Simulation summary

At the rev-vdW-DF2 level, AuAlS2 in P4/mmm (-0.5% biaxial strain in the (010) plane) shows a volume per atom of 17.4 Å³/atom.